Calculated properties

Task: estimate the r²SCAN result for copper magnesium gold oxide (CuMgAuO₂) [Pmm2] (remark: the magnetic order is undecided).
Answer: largest atomic moment 0.60 μB, magnetisation 0.01 T and size of the spin polarisation at Fermi level 5 %

Q: What does r²SCAN give for copper ruthenium oxide (Cu₂RuO₅) [P2₁/c] (remark: the magnetic order is undecided)?
A: The largest atomic moment is 0.76 μB, the magnetisation is 0.00 T and the size of the spin polarisation at Fermi level is 0.00 %.